Calculated properties

Formula  Space group  System  Theory  Remark  Result
trigonal NbS2Se2Ta  #156  (0001) in-plane biaxial strain of +3%, no out-of-plane cell relaxation  PBE+D3(BJ)  -  ⟨dNN⟩ 2.530 angstrom; shortest bond length from S to its first coordination sphere 2.476 angstrom; distance from S to its farthest first-shell neighbor 2.484 angstrom
In4PSb3  Pmm2  -  DFT-PBE  -  cell volume per atom 34.1 Å3/atom
orthorhombic PtSi  #62  (001) in-plane biaxial strain of -3.6%, no out-of-plane cell relaxation  TPSS  -  DOS within ~0.2 eV of EF 0.241 states/eV per atom
tetragonal Ba4O15PbSn5  #123  -  DFT-PBE  doubtful  mh* (harmonic average over directions) 1.694 m_0